orthorhombic CsMoF₆ (Immm) was studied in r²SCAN+U, where its site moments (Mo) equals 0.53 μB.
Within r2SCAN, cubic Ca₁₂AuZn₆ (Im-3) is found to have a site moments (Au) of 0.11 μB.
Within r2SCAN, tetragonal MnPdCu₂ (P4/mmm) is found to have a site moments (Mn) of 4.11 μB, a site moments (Pd) of 0.24 μB and a site moments (Cu) of 0.12 μB.
tetragonal NaCu₂CmF₈ (I422) was studied in r2SCAN, where its site moments (Cu) equals -0.76 μB, its site moments (Cm) equals 6.44 μB and its site moments (F) equals -0.05 μB.
hexagonal Co₂Ir (P6/mmm) was studied in r2SCAN, where its site moments (Co) equals 2.09 μB and its site moments (Ir) equals 0.76 μB.
tetragonal Na₂WF₆ (P4₂/mnm) was studied in r²SCAN+U, where its site moments (W) equals 0.93 μB.
Within r²SCAN+rVV10, monoclinic Rb₃Bi₂ZrTe₆ (C2/m) is found to have a site moments (Bi) of 0.06 μB and a site moments (Zr) of 0.57 μB.
triclinic Fe₅P₆TeO₂₄ (P1) was studied in r²SCAN+U, where its site moments (Te) equals 0.11 μB.